DFT results

crystal; space group; theory; remark; ΔH_f [eV/atom]
TaV4N5; P-6m2; PET-OMat-S (machine-learned potential); -; -1.2
AgInSTe; I2₁2₁2₁; PBE+D3; -; -0.4
ScLuAl₂O₆; I-42m; GGA-PBE; doubtful: it includes the strain energy of another functional's geometry; -3.1
ZnSnO₃; R32; vdW-DF-cx; doubtful: it includes the strain energy of another functional's geometry; -1.6
IrNiGeSi; Pm; r²SCAN; doubtful: it includes the strain energy of another functional's geometry; -0.4
Cd₄SnSe₅; I4/mmm; PET-OMat-S (machine-learned potential); -; -0.5
In₈WSSe₆; P3m1; PET-OMAD-S (machine-learned potential); doubtful: it includes the strain energy of another functional's geometry; -0.2
CsLiCdF₄; P4/mmm; GGA-PBE; -; -2.3
HfCoSi; F-43m; GGA-PBEsol; -; -0.6
RbKLu2S4; C2/m; PET-OMat-S (machine-learned potential); -; -1.9
Sn2SSe3; P-3m1; GGA-PBE; doubtful: it includes the strain energy of another functional's geometry; 0.0
AgCuAu; I4mm; GGA-PBEsol; -; 0.0